1. [WO₃(C₂H₃NO₂)]²⁻(aq), distorted trigonal bipyramidal, singlet, ligand bound by 1 O on N and 1 carbonyl O; ligand, in any protonation state: acetohydroxamate: ωB97M-V/SMD//B3LYP-D4 with no outer waters Wiberg bond order from W to the ligand's O on N 0.61, Wiberg bond order between W and the ligand's carbonyl O 0.39, lowest tungsten–oxido Wiberg bond order 1.40, largest Wiberg bond order between W and an oxo ligand 1.41